Calculated properties

Q: What does PW6B95-D3(BJ)//ωB97X-D3(BJ) give for the In(CH3)(OH)2···H2O precursor complex on the gas-phase protolysis pathway to In(OH)3 + CH4 (spin-zero state) (remark: not checked against measurements)?
A: The 298 K enthalpy referenced to the isolated reactants is -57.5 kJ mol⁻¹.

Task: estimate the RPBE on r2SCAN+rVV10 geometries result for a shorted capacitor of polar (Pca21) Hf0.5Zr0.5O2 (001) between NbN(110) electrodes (8 cation planes thick, ordered alloy, rock-salt NbN strained to fit the film, abrupt single-domain model, polarization counted from cubic fluorite) (remark: the same calculation in r2SCAN+rVV10 missed its lab check; includes any change in the interface's bonding).
Answer: change in electron Schottky barrier height on polarization reversal (P away from minus toward the electrode) 1.45 eV

Task: estimate the r²SCAN result for substitutional B on the Ga site neighboring substitutional As on the N site in hexagonal GaN (charge 0, Cs symmetry, local vibrational mode: the highest of 5).
Answer: harmonic vibrational frequency 837 cm⁻¹ and harmonic vibrational frequency with the defect's ¹¹B replaced by ¹⁰B 865 cm⁻¹

Task: estimate the r²SCAN result for an extra Rh atom in amorphous Sc2O3 (charge +3, mean over cells' lowest sites) (remark: this method missed its lab check; a learned potential made the glass).
Answer: distance from Rh to its nearest neighbor 2.00 angstrom

Q: What does optB88-vdW//rev-vdW-DF2 give for the decomposition of *CH3CH to *CH3 and *CH over ScSi(010) terminated by both Sc and Si (lattice constants c < a < b) (remark: the same calculation in rev-vdW-DF2 missed its lab check)?
A: The activation barrier relative to the adsorbed reactant is 0.91 eV.

Q: What does HSE06 give for a Ga dangling bond with three N back-bonds and added SH near the Si3N4 interface on the polar faces of GaN (0.6 Å deep in GaN, interface 1, Ga-face (0001) GaN/Si3N4) (remark: one site in one model; the site was built around H, so may be tight; a lower structure may be missing; the passivant also bonds to other atoms; a nearby site is lower; a lower state of another sort isn't counted; its depth differs with its charge; not checked against measurements)?
A: The binding energy of SH (positive for bound) referenced to the free SH radical, EF at the valence-band maximum of GaN is 0.82 eV.

Task: estimate the r2SCAN+rVV10 result for the etch step *Al + *NH + HF(g) + H2O(g) → *Al-F + *NH-H + H2O(g) (HF splitting its H-F bond over Al and NH, with H2O as the proton's relay) on AlN(10-10) with each topmost Al capped by one NH2 and each topmost N by one H (computational cell spanning 0.93 nm² in the surface plane) (remark: other bonds change too).
Answer: vibrational zero-point energy of the separated products relative to that of the separated reactants 0.14 eV

Q: What does RPBE on r2SCAN geometries give for the Sb interstitial in NbC (Fm-3m) (remark: not checked against measurements; the ideal crystal is unstable in this method; it pushes an atom of C off its site)?
A: The heat of solution of Sb from bulk antimony is 11.03 eV.